Task: estimate the HSE result for O_i near the SiO2/Si0.5Ge0.5(001) interface, Si0.5Ge0.5 strained to Si (0.9 Å into the Si0.5Ge0.5 from interface 2, bonded to 1 Ge + 1 Si at charge 0, bonded to 2 Si at charge -2) (remark: one site in one model; one charge is only metastable; its rebonding leaves an atom further out short of a bond; its depth differs with its charge; this method missed its lab check; includes rebonding).
Answer: vertical level above valence band of Si0.5Ge0.5 (charge -1 to 0) 0.28 eV, relaxation energy after the vertical transition (charge -1 to 0) 1.33 eV and mass-weighted displacement ΔQ between the charge states (0/-1) 19.7 amu^½ Å